Relaxed structures from a DFT study of NO adsorbed on Rh(111) precovered with 2.5 Me-amd per nm²

They can include metastable forms and reference structures, such as a clean host or a free molecule. Learned potentials proposed many of the starting structures, and made any amorphous part.

A slab (C16H36N9ORh100), relaxed in rev-vdW-DF2 with the first 50 atoms held:
162
Lattice="13.4753 0 0 -6.7377 11.67 0 0 0 25" pbc="T T F"
Rh 0 1.556 6
Rh 2.695 1.556 6
Rh 5.39 1.556 6
Rh 8.085 1.556 6
Rh 10.78 1.556 6
Rh -1.347 3.89 6
Rh 1.348 3.89 6
Rh 4.043 3.89 6
Rh 6.738 3.89 6
Rh 9.433 3.89 6
Rh -2.695 6.224 6
Rh 0 6.224 6
Rh 2.695 6.224 6
Rh 5.39 6.224 6
Rh 8.085 6.224 6
Rh -4.043 8.558 6
Rh -1.347 8.558 6
Rh 1.348 8.558 6
Rh 4.043 8.558 6
Rh 6.738 8.558 6
Rh -5.39 10.892 6
Rh -2.695 10.892 6
Rh 0 10.892 6
Rh 2.695 10.892 6
Rh 5.39 10.892 6
Rh 1.348 0.778 8.2
Rh 4.043 0.778 8.2
Rh 6.738 0.778 8.2
Rh 9.433 0.778 8.2
Rh 12.128 0.778 8.2
Rh 0 3.112 8.2
Rh 2.695 3.112 8.2
Rh 5.39 3.112 8.2
Rh 8.085 3.112 8.2
Rh 10.78 3.112 8.2
Rh -1.347 5.446 8.2
Rh 1.348 5.446 8.2
Rh 4.043 5.446 8.2
Rh 6.738 5.446 8.2
Rh 9.433 5.446 8.2
Rh -2.695 7.78 8.2
Rh 0 7.78 8.2
Rh 2.695 7.78 8.2
Rh 5.39 7.78 8.2
Rh 8.085 7.78 8.2
Rh -4.043 10.114 8.2
Rh -1.347 10.114 8.2
Rh 1.348 10.114 8.2
Rh 4.043 10.114 8.2
Rh 6.738 10.114 8.2
Rh 0.001 0 10.343
Rh 6.739 2.332 10.345
Rh -4.042 7 10.344
Rh 2.701 0.015 10.382
Rh 5.395 0.005 10.35
Rh 10.778 0.015 10.375
Rh 1.362 2.328 10.372
Rh 4.053 2.336 10.386
Rh 9.425 2.334 10.384
Rh 12.117 2.328 10.374
Rh -0.002 4.673 10.371
Rh 2.711 4.665 10.365
Rh 5.382 4.658 10.384
Rh 8.094 4.65 10.383
Rh 10.77 4.663 10.369
Rh -1.348 7 10.373
Rh 1.335 6.991 10.369
Rh 4.043 7.015 10.37
Rh 6.738 7.009 10.377
Rh -2.684 9.331 10.374
Rh -0.01 9.329 10.371
Rh 2.71 9.328 10.374
Rh 5.392 9.338 10.371
Rh 8.074 9.333 10.377
Rh 1.343 11.666 10.352
Rh 0 1.558 12.509
Rh -1.33 3.903 12.503
Rh 1.323 3.9 12.497
Rh -2.712 6.233 12.504
Rh 2.691 6.231 12.497
Rh 5.397 6.205 12.511
Rh 8.084 6.223 12.513
Rh -4.048 8.56 12.504
Rh 1.37 8.575 12.5
Rh -5.395 10.896 12.511
Rh -2.692 10.892 12.515
Rh 0.004 10.858 12.509
Rh 2.684 10.9 12.513
Rh 5.4 10.916 12.501
Rh 5.384 1.52 12.599
Rh 8.087 1.519 12.601
Rh 10.783 1.567 12.638
Rh 4 3.91 12.634
Rh 6.738 3.906 12.596
Rh 9.476 3.914 12.631
Rh -0.001 6.242 12.636
Rh -1.343 8.55 12.649
Rh 4.053 8.56 12.64
Rh 2.69 1.565 12.654
Rh 6.734 8.56 12.654
N 6.74 2.33 13.864
N 10.675 1.714 14.675
N 2.76 1.77 14.691
N 3.895 3.808 14.669
N 9.631 3.798 14.665
N -0.114 6.354 14.679
N -1.223 8.406 14.686
N 4.211 8.53 14.681
N 6.544 8.572 14.696
H 11.883 0.01 14.805
H 1.458 0.141 14.816
H 0.59 4.385 14.776
H 4.654 5.755 14.785
H 9.021 5.792 14.788
H 2.165 8.108 14.782
H 8.622 8.358 14.814
H -2.456 10.088 14.809
O 6.744 2.321 15.095
C 10.064 2.714 15.318
C 3.407 2.752 15.329
C -0.606 7.412 15.334
C 5.372 8.614 15.34
C 4.544 4.868 15.432
C 9.077 4.903 15.438
C 0.455 5.252 15.447
C 2.97 8.466 15.447
C 11.213 0.603 15.452
C 2.107 0.733 15.483
C 7.772 8.568 15.485
C -1.771 9.517 15.458
H 5.554 4.569 15.768
H 8.052 4.684 15.793
H 2.659 9.458 15.827
H -0.986 10.22 15.796
H 3.678 11.593 15.809
H 2.832 0.035 15.942
H 1.451 5.499 15.863
H -5.507 9.547 15.961
H 11.809 0.95 16.316
H 1.466 1.16 16.276
H -0.212 4.929 16.268
H 3.945 5.172 16.31
H 9.714 5.164 16.303
H 3.038 7.76 16.296
H 7.762 7.786 16.267
H -2.352 9.17 16.331
C 9.852 2.625 16.813
C 3.597 2.68 16.828
C -0.456 7.5 16.838
C 5.362 8.755 16.848
H 9.793 1.583 17.142
H 4.595 3.047 17.099
H 8.915 3.117 17.096
H 3.506 1.654 17.196
H 0.389 6.901 17.191
H -0.291 8.537 17.153
H 4.455 9.264 17.193
H 6.226 9.332 17.196
H 5.402 7.768 17.341
H 10.675 3.11 17.366
H 2.853 3.299 17.357
H -1.364 7.138 17.351

A slab (C16H36N9ORh100), relaxed in rev-vdW-DF2 with the first 50 atoms held:
162
Lattice="13.4753 0 0 -6.7377 11.67 0 0 0 25" pbc="T T F"
Rh 0 1.556 6
Rh 2.695 1.556 6
Rh 5.39 1.556 6
Rh 8.085 1.556 6
Rh 10.78 1.556 6
Rh -1.347 3.89 6
Rh 1.348 3.89 6
Rh 4.043 3.89 6
Rh 6.738 3.89 6
Rh 9.433 3.89 6
Rh -2.695 6.224 6
Rh 0 6.224 6
Rh 2.695 6.224 6
Rh 5.39 6.224 6
Rh 8.085 6.224 6
Rh -4.043 8.558 6
Rh -1.347 8.558 6
Rh 1.348 8.558 6
Rh 4.043 8.558 6
Rh 6.738 8.558 6
Rh -5.39 10.892 6
Rh -2.695 10.892 6
Rh 0 10.892 6
Rh 2.695 10.892 6
Rh 5.39 10.892 6
Rh 1.348 0.778 8.2
Rh 4.043 0.778 8.2
Rh 6.738 0.778 8.2
Rh 9.433 0.778 8.2
Rh 12.128 0.778 8.2
Rh 0 3.112 8.2
Rh 2.695 3.112 8.2
Rh 5.39 3.112 8.2
Rh 8.085 3.112 8.2
Rh 10.78 3.112 8.2
Rh -1.347 5.446 8.2
Rh 1.348 5.446 8.2
Rh 4.043 5.446 8.2
Rh 6.738 5.446 8.2
Rh 9.433 5.446 8.2
Rh -2.695 7.78 8.2
Rh 0 7.78 8.2
Rh 2.695 7.78 8.2
Rh 5.39 7.78 8.2
Rh 8.085 7.78 8.2
Rh -4.043 10.114 8.2
Rh -1.347 10.114 8.2
Rh 1.348 10.114 8.2
Rh 4.043 10.114 8.2
Rh 6.738 10.114 8.2
Rh 0 0 10.343
Rh 6.739 2.332 10.345
Rh -4.042 7 10.344
Rh 2.701 0.015 10.382
Rh 5.395 0.004 10.35
Rh 10.778 0.015 10.375
Rh 1.362 2.328 10.371
Rh 4.053 2.336 10.386
Rh 9.425 2.334 10.384
Rh 12.117 2.328 10.374
Rh 8.094 4.65 10.383
Rh -0.002 4.673 10.371
Rh 2.711 4.665 10.365
Rh 5.382 4.658 10.384
Rh 10.77 4.663 10.369
Rh -1.348 7 10.372
Rh 1.335 6.991 10.37
Rh 4.043 7.015 10.37
Rh 6.737 7.009 10.377
Rh -2.685 9.331 10.374
Rh -0.011 9.329 10.371
Rh 2.71 9.328 10.374
Rh 5.392 9.338 10.371
Rh 8.073 9.333 10.377
Rh 1.343 11.666 10.352
Rh 0 1.558 12.509
Rh -1.33 3.903 12.503
Rh 1.323 3.9 12.497
Rh -2.712 6.232 12.504
Rh 2.691 6.231 12.497
Rh 5.397 6.204 12.511
Rh 8.083 6.222 12.513
Rh -4.048 8.56 12.504
Rh 1.37 8.575 12.5
Rh -5.395 10.896 12.511
Rh -2.692 10.892 12.515
Rh 0.003 10.858 12.509
Rh 2.683 10.9 12.513
Rh 5.399 10.916 12.501
Rh 5.384 1.521 12.599
Rh 8.087 1.519 12.601
Rh 10.783 1.567 12.637
Rh 4 3.909 12.633
Rh 6.739 3.906 12.596
Rh 9.476 3.913 12.632
Rh -0.001 6.242 12.636
Rh -1.344 8.55 12.649
Rh 4.052 8.559 12.64
Rh 2.69 1.565 12.654
Rh 6.733 8.56 12.653
N 6.74 2.33 13.864
N 10.671 1.708 14.674
N 2.76 1.77 14.691
N 3.895 3.807 14.668
N 9.632 3.794 14.666
N -0.115 6.355 14.679
N -1.227 8.404 14.686
N 4.209 8.528 14.682
N 6.542 8.572 14.695
H 11.875 0.002 14.804
H 1.462 0.137 14.814
H 0.598 4.388 14.775
H 4.664 5.751 14.782
H 9.032 5.791 14.794
H 2.162 8.114 14.776
H 8.621 8.368 14.814
H -2.457 10.089 14.807
O 6.743 2.321 15.095
C 10.06 2.708 15.318
C 3.406 2.753 15.329
C -0.611 7.41 15.334
C 5.37 8.61 15.341
C 11.201 0.592 15.449
C 4.546 4.866 15.431
C 9.081 4.899 15.442
C 0.457 5.252 15.447
C 2.968 8.459 15.447
C 2.106 0.732 15.483
C 7.769 8.571 15.485
C -1.777 9.514 15.458
H 5.553 4.563 15.773
H 8.053 4.684 15.792
H 2.66 9.446 15.842
H -0.992 10.214 15.804
H 3.662 11.581 15.794
H 2.832 0.038 15.946
H 1.449 5.503 15.869
H -5.514 9.549 15.966
H 11.79 0.932 16.32
H 1.46 1.159 16.272
H -0.213 4.925 16.263
H 3.945 5.175 16.306
H 9.716 5.154 16.31
H 3.032 7.739 16.283
H 7.762 7.786 16.264
H -2.365 9.165 16.327
C 9.844 2.614 16.812
C 3.596 2.685 16.828
C -0.469 7.494 16.84
C 5.366 8.743 16.849
H 9.776 1.57 17.135
H 4.605 3.026 17.093
H 8.91 3.113 17.095
H 3.477 1.665 17.205
H 0.374 6.894 17.196
H -0.306 8.531 17.157
H 4.44 9.204 17.208
H 6.205 9.362 17.19
H -1.38 7.131 17.346
H 5.464 7.757 17.336
H 10.67 3.089 17.369
H 2.871 3.33 17.355

A slab (C16H36N9ORh100), relaxed in rev-vdW-DF2 with the first 50 atoms held:
162
Lattice="13.4753 0 0 -6.7377 11.67 0 0 0 25" pbc="T T F"
Rh 0 1.556 6
Rh 2.695 1.556 6
Rh 5.39 1.556 6
Rh 8.085 1.556 6
Rh 10.78 1.556 6
Rh -1.347 3.89 6
Rh 1.348 3.89 6
Rh 4.043 3.89 6
Rh 6.738 3.89 6
Rh 9.433 3.89 6
Rh -2.695 6.224 6
Rh 0 6.224 6
Rh 2.695 6.224 6
Rh 5.39 6.224 6
Rh 8.085 6.224 6
Rh -4.043 8.558 6
Rh -1.347 8.558 6
Rh 1.348 8.558 6
Rh 4.043 8.558 6
Rh 6.738 8.558 6
Rh -5.39 10.892 6
Rh -2.695 10.892 6
Rh 0 10.892 6
Rh 2.695 10.892 6
Rh 5.39 10.892 6
Rh 1.348 0.778 8.2
Rh 4.043 0.778 8.2
Rh 6.738 0.778 8.2
Rh 9.433 0.778 8.2
Rh 12.128 0.778 8.2
Rh 0 3.112 8.2
Rh 2.695 3.112 8.2
Rh 5.39 3.112 8.2
Rh 8.085 3.112 8.2
Rh 10.78 3.112 8.2
Rh -1.347 5.446 8.2
Rh 1.348 5.446 8.2
Rh 4.043 5.446 8.2
Rh 6.738 5.446 8.2
Rh 9.433 5.446 8.2
Rh -2.695 7.78 8.2
Rh 0 7.78 8.2
Rh 2.695 7.78 8.2
Rh 5.39 7.78 8.2
Rh 8.085 7.78 8.2
Rh -4.043 10.114 8.2
Rh -1.347 10.114 8.2
Rh 1.348 10.114 8.2
Rh 4.043 10.114 8.2
Rh 6.738 10.114 8.2
Rh 1.349 2.336 10.342
Rh -0.004 9.333 10.338
Rh 5.393 9.336 10.344
Rh -1.351 2.346 10.377
Rh 4.047 2.349 10.373
Rh 6.748 2.325 10.372
Rh 9.42 2.329 10.367
Rh -2.687 4.662 10.381
Rh -0.001 4.67 10.371
Rh 2.709 4.66 10.369
Rh 5.396 4.667 10.374
Rh 8.092 4.674 10.351
Rh -4.038 7.005 10.351
Rh -1.342 6.995 10.382
Rh 1.343 6.989 10.377
Rh 4.056 6.996 10.376
Rh 6.735 6.997 10.388
Rh -5.391 9.342 10.385
Rh -2.699 9.341 10.379
Rh 2.692 9.348 10.372
Rh -6.725 11.665 10.373
Rh -4.042 11.667 10.376
Rh -1.362 11.665 10.373
Rh 1.344 11.669 10.374
Rh 4.033 11.666 10.376
Rh 0.009 1.563 12.505
Rh 2.693 1.579 12.507
Rh 5.386 1.555 12.501
Rh 10.806 1.562 12.505
Rh 1.36 3.879 12.5
Rh 6.757 3.884 12.505
Rh 9.425 3.855 12.503
Rh 2.681 6.239 12.506
Rh -1.314 8.578 12.502
Rh 1.342 8.561 12.504
Rh 4.032 8.564 12.505
Rh 6.696 8.578 12.512
Rh -0.017 10.885 12.502
Rh 5.391 10.896 12.506
Rh 8.09 1.543 12.645
Rh -1.342 3.898 12.643
Rh 4.04 3.895 12.645
Rh -2.701 6.221 12.607
Rh -0.009 6.222 12.639
Rh 5.378 6.218 12.65
Rh 8.065 6.199 12.617
Rh -4.052 8.556 12.599
Rh -2.702 10.883 12.644
Rh 2.695 10.902 12.649
Rh -5.378 10.894 12.652
N 9.424 7.004 13.879
N 8.164 1.404 14.687
N 4.099 4.042 14.685
N -1.252 4.052 14.68
N -0.033 6.04 14.675
N 5.277 6.057 14.688
N -2.852 10.836 14.683
N -5.181 10.943 14.693
N 2.595 11.055 14.693
H 2.763 2.434 14.799
H 10.839 2.49 14.804
H 6.835 3.015 14.794
H 0.765 7.967 14.81
H 6.047 7.995 14.807
H 3.381 9.12 14.811
H -0.768 10.999 14.817
H 6.255 11.378 14.819
O -4.031 7.023 15.108
C 8.806 0.43 15.341
C -0.56 4.997 15.325
C 4.755 5.01 15.336
C -4.018 10.785 15.335
C 0.658 7.069 15.443
C -1.618 10.677 15.444
C 7.539 2.478 15.453
C 3.466 2.976 15.455
C 11.555 3.016 15.459
C 5.908 7.12 15.466
C 3.199 9.981 15.476
C 7.068 11.028 15.478
H 1.68 6.755 15.736
H -1.439 9.622 15.73
H 4.2 2.234 15.825
H -1.211 2.257 15.843
H 8.274 3.221 15.818
H 6.909 6.833 15.836
H 6.763 10.048 15.89
H 4.174 10.272 15.91
H 0.42 0.084 16.308
H 6.959 2.091 16.311
H 2.883 3.368 16.308
H 10.984 3.441 16.305
H 0.094 7.365 16.346
H 5.277 7.442 16.315
H 2.534 9.637 16.29
H -1.61 11.302 16.356
C 8.944 0.515 16.847
C -0.362 4.882 16.821
C 4.92 4.922 16.84
C -4.008 10.532 16.828
H -0.399 3.836 17.146
H 0.61 5.294 17.118
H -3.243 9.788 17.08
H 9.869 0.034 17.185
H 8.962 1.557 17.184
H 4.888 3.882 17.183
H 5.878 5.353 17.151
H -4.972 10.15 17.176
H 8.103 0.012 17.355
H -1.144 5.435 17.368
H 4.12 5.474 17.363
H -3.781 11.454 17.391
